First-principles data

Experimentally, unstrained BeO (bromellite, P63mc) has a highest zone-centre phonon of 1097 cm⁻¹ (Raman). According to PBE, wurtzite BeO [P63mc] (+1.2% biaxial strain in the (0001) plane) (remark: without LO-TO splitting) has a highest zone-center phonon frequency of 846 cm⁻¹.
According to MACE-MPA-0 (machine-learned potential), Hf4CrN5 [I4/m] (remark: without LO-TO splitting) has a highest zone-center phonon frequency of 479 cm⁻¹.
According to PET-OMat-S+D3(BJ) (machine-learned potential), In3Sb3Se4Te5 [Cm] (remark: without LO-TO splitting) has a highest zone-center phonon frequency of 180 cm⁻¹.
According to GFN1-xTB (tight binding), ordered In0.5Al0.5Sb0.25As0.75 [R3m] (remark: without LO-TO splitting) has a highest zone-center phonon frequency of 323 cm⁻¹.
At the PBEsol level, B3BiAsSb [P3m1] (remark: without LO-TO splitting) shows a highest zone-center phonon frequency of 661 cm⁻¹.
At the vdW-DF-C09 level, Li2SbVO6 [R-3] (cell parameters taken from Li2SbNbO6) (remark: without LO-TO splitting) shows a highest zone-center phonon frequency of 715 cm⁻¹.
At the MACE-MPA-0+D3(BJ) (machine-learned potential) level, lanthanum scandium ruthenium oxide (LaSc2RuO6) [R3] (remark: without LO-TO splitting) shows a highest zone-center phonon frequency of 588 cm⁻¹.
At the PET-OMAD-S (machine-learned potential) level, SrN2 (strontium diazenide) [I4/mmm] (remark: without LO-TO splitting) shows a highest zone-center phonon frequency of 1554 cm⁻¹.